Within HSE06 ΔSCF on r²SCAN+rVV10 geometries, a surface Zn atom (bonded to 3 O, and to N of the adsorbate; 1.2 Å below the adsorbate-free surface's top heavy atom) beside intact adsorbed pyridine on amorphous InGaZnO4 with 6.9 OH per nm² (coverage 0.86 per nm²) (remark: its lab check passed, but had no case like this; one small patch, and a learned potential made the glass; the surface is metastable, as it has a lower form; a bond of the surface opens) is found to have a ΔBE(Zn 2p3/2) vs. the substrate peak of 0.01 eV.
A surface Zn atom (bonded to 3 O, and to N of the adsorbate; 1.2 Å below the adsorbate-free surface's top heavy atom) beside the adsorbed product of the step O-H* + Sn(NMe2)4 → O-Sn(NMe2)3* + HNMe2 on (0001)-oriented wurtzite-phase ZnO, surface-hydroxylated to 5.6 bridging OH groups/nm² (adsorbed at an areal density of 0.92/nm²) was studied in r²SCAN ΔSCF on r²SCAN+rVV10 geometries (remark: its lab check passed, but had no case like this; the slab has an unscreened polarization field; the slab's own field lowers the top's lines by roughly 0.2 eV against the substrate's; the product may have lower forms), where its ΔBE(Zn 2p3/2) vs. the substrate peak equals 0.18 eV and its initial-state Zn 2p3/2 chemical shift referenced to the substrate signal equals 0.21 eV.